DFT results

1T-niobium ditelluride, under an applied pressure of 2 GPa | optB86b-vdW | calculated band gap 0.00 eV [experimental value: NbTe2 (C2/m) at ambient pressure: band gap = 0 eV (a metal, no gap)]
VPd2Zn (Cmmm) | HSEsol | calculated band gap 0.00 eV